Computed values

| formula | symmetry | case | observed | method | result |
|---|---|---|---|---|---|
| Ta2TiCr3P3 | Amm2 | - | - | PET-OMat-S (machine-learned potential) | mean atomic volume 13.1 Å^3/atom |
| Pd2AuZn3 | P4/mmm | neutral antisite Zn on the Pd sublattice (Zn_Pd), 24-atom simulation cell, with respect to the elemental phases | - | GGA-PBEsol | ΔEf 1.20 eV |
| Rb2SbF5 | Cmcm | - | - | r²SCAN | unit-cell edge length a 6.401 angstrom; cell length b 13.67 angstrom; cell parameter along the c axis 6.818 angstrom; theoretical density 4.315 g/cm^3; mean nearest-neighbor separation 2.248 angstrom; shortest nearest-neighbor distance 1.963 angstrom |
| MgCd2CuO4 | Cmmm | - | - | SevenNet-0 (machine-learned potential) | K0 135 GPa |
| BaGaAl(11-20) slab | P-6m2 | film thickness 4.4 Å | - | SCAN+rVV10 | E_vac − E_CBM 2.86 eV |
| TiPdNiAl | F-43m | neutral Ni vacancy (V_Ni), simulation box of 32 atoms | - | HISS | DOS within ~0.4 eV of EF 0.523 states/eV per atom |
| AgLaO2 | R-3m | - | - | HSE06 | mean atomic volume 19.4 Å^3/atom |
| Zr6In2N | Fm-3m | P substituting for N (P_N), 1 out of 4 | - | r2SCAN+D3(BJ)-ATM | DOS within ~0.4 eV of EF 0.896 states/eV per atom |
| HfRuSi(010) slab | Pnma | film thickness 4.0 Å | - | HSEsol | DOS within ~0.2 eV of EF 0.704 states/eV per atom |
| SrAu3Sn3 | Pmmn | - | - | r²SCAN | ΔEf -0.43 eV per atom |
| HfVMo14 | Cmmm | neutral Mo vacancy (Vac_Mo) (site 2 of 6), simulation box of 32 atoms | - | r²SCAN | DOS within ~0.4 eV of EF 0.642 states/eV per atom |
| L21 HfNi2Sn(110) slab | - | film thickness 4.4 Å | bulk HfNi2Sn (Heusler, Fm-3m): band gap = 0 eV (a metal, no gap) | r²SCAN | calculated band gap 0.00 eV |